Simulation summary

SevenNet-0 (machine-learned potential) predicts that the (0 1 0) surface of GeN$_4$Si$_2$ (P2$_1$/m) (d$_{slab}$ = 6.0 Å) has a specific surface energy of 2.3 J/m^2. r²SCAN predicts that a neutral P vacancy (site 2 of 4) in Hf3Si3P8 (Imm2) (28-atom cell) has a density of states within about 0.4 eV of the Fermi energy of 0.285 states/eV per atom. GGA-PBEsol predicts that iridium-site palladium in IrNb$_3$ (Pm-3n) (substitution level 1/8) has a density of states within about 0.4 eV of the Fermi energy of 0.794 states/eV per atom. GGA-PBEsol predicts that a 2D form of GaInNSb (Cm) (1L) (remark: doubtful) has a work function of 4.6 eV. PET-OMAD-S (machine-learned potential) gives CsCl-type AuY a formation energy of -0.9 eV/atom. GGA-PBE gives h-MgO (P6$_3$/mmc) a formation energy of -2.6 eV/atom. Experimentally, MgO (cubic, Fm-3m) has a formation enthalpy of -601 kJ/mol. r²SCAN predicts that AlAsGaSb (Pm) has a density ρ of 4.690 g/cm^3, an average nearest-neighbor distance of 2.515 Å, an average nearest-neighbor distance around Ga (CN = 4) of 2.565 Å and an average nearest-neighbor distance around Al (CN = 4) of 2.568 Å. GGA-PBE predicts that a neutral In vacancy in InBP2 (R3m) (28-atom cell) has a density of states within about 0.4 eV of the Fermi energy of 0.172 states/eV per atom. LDA predicts that the (0 0 1) surface of lautite (AsCuS) (d$_{slab}$ = 10.9 Å) has a density of states within about 0.2 eV of the Fermi energy of 0.425 states/eV per atom. WC gives a neutral beryllium antisite on the germanium site (site 2 of 2) in AsBeGeP (Pm) (32-atom supercell, referenced to the pure elements) (remark: doubtful: it includes the strain energy of another functional's geometry) a formation enthalpy of 0.6 eV. LDA predicts that the (11-20) surface of PbCdSeTe (R3m) (6.4 Å film) has an average nearest-neighbor distance of 2.719 Å, a slab thickness between the outermost nuclei of 5.159 Å and a minimum nearest-neighbour distance of 2.587 Å. HSE predicts that a neutral sulfur antisite on the selenium site (site 1 of 2) in a sheet of Hf$_3$S$_4$Se$_2$ (27-atom host supercell) has an ionization potential of 6.6 eV.